silicon [Fd-3m, cubic], F interstitial at the 30° Shockley partial dislocation, Burgers vector 1/6⟨112⟩, line along ⟨110⟩, glide plane (111), core structure: glide set, with its core atoms paired along the line, one defect per 15.4 Å of line / dielectric-dependent r²SCAN hybrid on r²SCAN geometries (remark: the same calculation in r2SCAN missed its lab check) / binding energy to the dislocation (positive = attractive) for a mid-gap Fermi level, charge state -1 at the core and +1 in the bulk 0.93 eV